DFT results

Formula & Symmetry & Method & High-frequency dielectric constant ε_∞ (r2SCAN) \\
\hline
CsAgCdSe2 & #67 & r2SCAN & 5.12 \\